Simulation summary

Meep, on r2SCAN gives GdCuSi2 (Cmcm) a wire-grid PER at 365 nm of 30.2 dB and a wire-grid polarizer transmittance at 365 nm of 66 %.
Meep, on r2SCAN gives HfN2Th (R-3m, #166) a wire-grid PER at 365 nm of 6.9 dB and a wire-grid polarizer transmittance at 365 nm of 75 %.
Meep, on r2SCAN predicts that Ho2LaS4 (Cmcm, #63) has a wire-grid PER at 365 nm of 1.8 dB and a wire-grid polarizer transmittance at 365 nm of 94 %.
Meep, on r2SCAN gives NiTiY (P4/nmm, #129) a wire-grid PER at 365 nm of 30.5 dB and a wire-grid polarizer transmittance at 365 nm of 66 %.
Meep, on r2SCAN gives GeSiTi (Cmcm, #63) a wire-grid PER at 365 nm of 45.3 dB and a wire-grid polarizer transmittance at 365 nm of 61 %.
Meep, on PBEsol gives BIr6Sc2 (Fm-3m, #225) (gap: HSE06, wavelength: 365, period: 100, width: 30, height: 150) a wire-grid PER at 365 nm of 42.2 dB and a wire-grid polarizer transmittance at 365 nm of 63 %.
Meep, on r2SCAN gives Au3Sr2Zn2 (Cmcm, #63) a wire-grid PER at 365 nm of 16.8 dB and a wire-grid polarizer transmittance at 365 nm of 61 %.
Meep, on r2SCAN predicts that Th5Ge4S (I4/m) has a wire-grid PER at 365 nm of 28.5 dB and a wire-grid polarizer transmittance at 365 nm of 65 %.
Meep, on r2SCAN gives Fe3Ge2Zr (P6_3/mmc, #194) a wire-grid PER at 365 nm of 25.4 dB and a wire-grid polarizer transmittance at 365 nm of 65 %.
Meep, on r2SCAN predicts that Cu2GaSn (Fm-3m, #225) has a wire-grid PER at 365 nm of 22.6 dB and a wire-grid polarizer transmittance at 365 nm of 74 %.
Meep, on PBEsol gives Sc10Ga3Sb3 (P-62m) (gap: HSE06, wavelength: 365, period: 100, width: 30, height: 150) a wire-grid PER at 365 nm of 23.7 dB and a wire-grid polarizer transmittance at 365 nm of 66 %.
Meep, on r2SCAN predicts that Ga6Pt4Y (P-6m2, #187) has a wire-grid PER at 365 nm of 24.1 dB and a wire-grid polarizer transmittance at 365 nm of 65 %.
Meep, on r2SCAN predicts that GdMgSn (I4/mmm, #139) has a wire-grid PER at 365 nm of 30.6 dB and a wire-grid polarizer transmittance at 365 nm of 65 %.
Meep, on r2SCAN+rVV10 with the gap of HSE06 gives CrO5P (Pnma, #62) a wire-grid PER at 365 nm of 0.5 dB and a wire-grid polarizer transmittance at 365 nm of 95 %.
Meep, on r2SCAN+rVV10 gives Pr2BiN (P4/nmm) a wire-grid PER at 365 nm of 27.3 dB and a wire-grid polarizer transmittance at 365 nm of 66 %.
Meep, on PBEsol gives Ge2La3Ni2 (Immm, #71) (gap: HSE06, wavelength: 365, period: 100, width: 30, height: 150) a wire-grid PER at 365 nm of 24.4 dB and a wire-grid polarizer transmittance at 365 nm of 65 %.
an index that was given by hand predicts that HfS (Fm-3m) (gap: HSE06, wavelength: 365, period: 100, width: 30, height: 150) (remark: with an index that was given by hand) has a wire-grid PER at 365 nm of 9.9 dB, a wire-grid polarizer transmittance at 365 nm of 53 %, an optical constant n of the film at a wavelength of 365 nm of 0.17 and an optical constant k of the film at 365 nm of 2.30.
Meep, on r2SCAN+rVV10 gives Ni2P2Th (P4/nmm, #129) a wire-grid PER at 365 nm of 31.2 dB and a wire-grid polarizer transmittance at 365 nm of 65 %.
Meep, on r2SCAN gives B2OsSc (Pnma, #62) a wire-grid PER at 365 nm of 33.5 dB and a wire-grid polarizer transmittance at 365 nm of 64 %.
Meep, on r2SCAN+rVV10 gives La4Pt3Te (Cmcm, #63) a wire-grid PER at 365 nm of 27.9 dB and a wire-grid polarizer transmittance at 365 nm of 65 %.
Meep, on r2SCAN+U with the gap of HSE06 gives Cr2LaO8Y (I-4m2, #119) a wire-grid PER at 365 nm of 0.6 dB and a wire-grid polarizer transmittance at 365 nm of 94 %.
Meep, on r2SCAN+rVV10 predicts that AuBaBi (P-6m2, #187) has a wire-grid PER at 365 nm of 28.2 dB and a wire-grid polarizer transmittance at 365 nm of 65 %.
Meep, on r2SCAN+U with the gap of HSE06 gives AgO12V4Zn3 (R-3, #148) a wire-grid PER at 365 nm of 15.6 dB and a wire-grid polarizer transmittance at 365 nm of 74 %.
Meep, on r2SCAN predicts that VMnCoGa (P-43m) has a wire-grid PER at 365 nm of 38.9 dB and a wire-grid polarizer transmittance at 365 nm of 65 %.
Meep, on r2SCAN gives Co2GdGe2 (I4/mmm, #139) a wire-grid PER at 365 nm of 25.9 dB and a wire-grid polarizer transmittance at 365 nm of 65 %.
Meep, on r2SCAN gives In3Se4 (Fd-3m, #227) a wire-grid PER at 365 nm of 19.6 dB and a wire-grid polarizer transmittance at 365 nm of 71 %.
Meep, on r2SCAN predicts that FeCo6Ga5 (Cmmm) has a wire-grid PER at 365 nm of 20.2 dB and a wire-grid polarizer transmittance at 365 nm of 65 %.
Meep, on r2SCAN predicts that N2Ti3 (R-3c, #167) has a wire-grid PER at 365 nm of 24.6 dB and a wire-grid polarizer transmittance at 365 nm of 65 %.
Meep, on r2SCAN predicts that Cu3Pt2Tb (P6/mmm, #191) has a wire-grid PER at 365 nm of 23.1 dB and a wire-grid polarizer transmittance at 365 nm of 66 %.
Meep, on r2SCAN gives In5Pt2Sc4 (P2/m, #10) a wire-grid PER at 365 nm of 29.6 dB and a wire-grid polarizer transmittance at 365 nm of 66 %.
Meep, on r2SCAN predicts that B3Rh7 (P6_3mc, #186) has a wire-grid PER at 365 nm of 26.8 dB and a wire-grid polarizer transmittance at 365 nm of 66 %.
Meep, on r2SCAN gives CoGe3Hf3 (C2/m, #12) a wire-grid PER at 365 nm of 33.1 dB and a wire-grid polarizer transmittance at 365 nm of 64 %.